According to DFT (PBEsol), CuGa2SiN4(11-20) surface [P-6m2] (thickness t = 6.4 Å) has an average nearest-neighbor distance ⟨d_NN⟩ of 1.835 angstrom, a slab thickness d between the centres of the outermost atoms of 5.290 angstrom and a separation of the closest pair of atoms of 1.684 angstrom.
According to PBE+D3(BJ), an atomically thin sheet of palladium thiophosphate [P-3m1] (1-layer) has an average nearest-neighbor distance ⟨d_NN⟩ of 2.110 angstrom, a thickness between the outermost atoms of 8.739 angstrom and a length of lattice vector a of 6.776 angstrom.
According to DFT (PBE), NbWMo2(010) surface [Cmm2] (thickness t = 4.5 Å) has an average nearest-neighbor distance ⟨d_NN⟩ of 2.574 angstrom, a slab thickness d between the centres of the outermost atoms of 2.417 angstrom and a separation of the closest pair of atoms of 2.488 angstrom.
At the DFT (PBEsol) level, the (10-10) surface of NiFe [R-3m] (4.3 Å film) shows an average nearest-neighbor distance ⟨d_NN⟩ of 2.373 angstrom, a slab thickness d between the centres of the outermost atoms of 3.296 angstrom and a separation of the closest pair of atoms of 2.328 angstrom.
At the DFT (PBE) level, zinc blende aluminum phosphide(110) surface (thickness t = 5.8 Å) shows an average nearest-neighbor distance ⟨d_NN⟩ of 2.356 angstrom, a slab thickness d between the centres of the outermost atoms of 4.262 angstrom and a separation of the closest pair of atoms of 2.337 angstrom.
At the r2SCAN meta-GGA level, the (010) surface of Cd4S2SeTe [Cm] (4.3 Å film) shows an average nearest-neighbor distance ⟨d_NN⟩ of 2.523 angstrom, a slab thickness d between the centres of the outermost atoms of 3.604 angstrom and a separation of the closest pair of atoms of 2.469 angstrom.
At the DFT (PBE) level, NbNO(110) surface [I4_1md] (thickness t = 7.0 Å) shows an average nearest-neighbor distance ⟨d_NN⟩ of 1.883 angstrom, a slab thickness d between the centres of the outermost atoms of 5.865 angstrom and a separation of the closest pair of atoms of 1.853 angstrom.
At the DFT (PBEsol) level, Co2PtNi2(11-20) surface [R3m] (thickness t = 3.9 Å) shows an average nearest-neighbor distance ⟨d_NN⟩ of 2.347 angstrom, a slab thickness d between the centres of the outermost atoms of 2.742 angstrom and a separation of the closest pair of atoms of 2.191 angstrom.